First-principles data

Q: What does r²SCAN + spin-orbit coupling + Boltzmann transport with a constant relaxation time give for Li2CdSn (Fm-3m) (r2SCAN structure) (remark: the same calculation in r2SCAN missed its lab check on Hall coefficients for a constant mean free path; the lattice has imaginary phonons at 295 K in one or more functionals; the mean Hall coefficient's sign depends on the scattering that is assumed)?
A: The ordinary weak-field Hall coefficient at 295 K (negative if electron-like) is -2.05 ×10⁻¹⁰ m³/C.

Q: What does PBEsol + Boltzmann transport with a constant relaxation time give for SrPd2As2 (I4/mmm) (r2SCAN structure) (remark: the same calculation in r2SCAN missed its lab check on Hall coefficients for a constant mean free path; a component's sign depends on the scattering that is assumed)?
A: The ordinary weak-field Hall coefficient at 295 K (negative if electron-like) (field along a) is 0.436 ×10⁻¹⁰ m³/C, the ordinary weak-field Hall coefficient at 295 K (negative if electron-like) (field along c) is -0.865 ×10⁻¹⁰ m³/C and the ordinary weak-field Hall coefficient at 295 K (negative if electron-like) (averaged over directions) is 0.002 ×10⁻¹⁰ m³/C.